DFT results

1. BaSi₂SnZn (I4̄m2): PBEsol ΔH_f -0.21 eV atom⁻¹